First-principles data

1. ordered In$_{0.5}$Ga$_{0.5}$Sb (11$\bar{2}$0) surface (P3m1), slab thickness = 6.7 Å: r2SCAN+rVV10 CBM depth below vacuum 4.46 eV
2. α-quartz silicon dioxide (0001) surface (P3$_{2}$21), slab thickness = 9.1 Å: GGA-PBEsol CBM depth below vacuum 4.75 eV [observed: SiO2 (phase not stated): electron affinity = 0.9 eV]